{"formula": "bare a-InGaZnO₄ surface", "case": "surface Zn atom (bonded to 3 O, and to Cl of the adsorbate; 1.7 Å below the adsorbate-free surface's top heavy atom) beside reacted Si2Cl6 (split into Cl5Si2 (on O and Zn) and Cl (on Ga)), adsorption density 0.86 nm⁻²", "xc": "HSE06 ΔSCF on r²SCAN+rVV10 geometries", "remark": "its lab check passed, but had no case like this; one small patch, and a learned potential made the glass; its calibration, in a metal, may not carry over; other products may be lower", "core-level Zn 2p3/2 binding energy (from the vacuum level of the adsorbate-free surface, calibrated to one measured line) [eV]": 1027.81}
{"formula": "7 at.% F-doped silica glass (SiOF) modeled as Si₃₆F₈O₆₈", "case": "one Cl2 molecule, at the bottleneck found in one amorphous cell, encircled by 11 Si and 11 O atoms, centered 1.98 Å from the closest unperturbed network atom, Cl and F making the closest contact at 2.76 Å", "xc": "r²SCAN+rVV10", "remark": "not checked against measurements; the glass is a bond-switching model", "barrier to permeation (highest point of the easiest path through the glass, relative to the free gas) [eV]": 1.07, "barrier to diffusion (highest point of the easiest path through the glass, relative to the lowest site) [eV]": 1.53, "zero-point correction to the barrier to permeation [eV]": 0.04}
{"formula": "polar orthorhombic (Pca21) Hf0.5Zr0.5O2 with Sc on 6.25% of the cation sites and compensating vacancies on 1.56% of the O sites", "case": "(111) film at 0% biaxial strain, one quasi-random Hf15Zr15Sc2O63 cell, uniform polarization reversal through the tetragonal structure", "xc": "DFT (r2SCAN)", "remark": "not checked against measurements", "switching barrier [meV per formula unit]": 48.6, "energy of the reversed state relative to the start, with the dopants left in place [meV per formula unit]": 6.4, "spontaneous polarization (half the charge switched along c) [μC/cm²]": 48.4}
{"formula": "methylated amorphous SiO2 (a model of SiOCH), with 2.8 Si-CH3 and 1.4 OH per nm²", "case": "reaction O-H* + Ru(cymene)(chd) → O-Ru(cymene)(chd·H)* (Ru(cymene)(chd) = (1,3-cyclohexadiene)(p-cymene)ruthenium) at a full inhibitor layer of bis(dimethylamino)dimethylsilane (bound by SiMe2(NMe2)2 + H* → SiC4H12N* + C2H7N; 0.7 per nm²), 1.45 nm² cell", "xc": "rev-vdW-DF2//r²SCAN+rVV10", "remark": "not checked against measurements; one patch of a glass that a learned potential made; the slab may have a lower form", "reaction energy (from the separated reactants to the adsorbed products) [eV]": -0.30}